Calculated properties

* CaSrPb2Te4 (space group P2/m): TM electron effective mass 0.22 m_e
* SnPb4S5(100) surface (space group I4/m), 4.6 Å film: DFT-HSE06 computed smallest direct gap 0.821 eV